DFT results

| Formula | Space group | System | Theory | Remark | Result |
|---|---|---|---|---|---|
| BaIn2Ga2 | I4/mmm | +2.4% biaxial strain in the (110) plane | PET-MAD-S 1.6 (machine-learned potential) | - | strain energy per atom 7.899 meV per atom; direction-averaged in-plane stress σip (positive for tension) 1.935 GPa |
| K3SbSe3 | No. 160 | - | MS2 | doubtful | electron effective mass m* 0.67 m_0 |
| Al3Ga3P4As2 | No. 25 | - | AM05 | doubtful | electron effective mass m* 0.35 m_0 |
| InAl8 | No. 139 | - | GGA-PBEsol | - | bulk elastic modulus 75 GPa |